DFT results

formula  symmetry  method  remark  heat of formation [eV per atom]
monoclinic thallium gallium diselenide  C2/c, no. 15  BLYP  it relaxed far from the starting structure  -0.6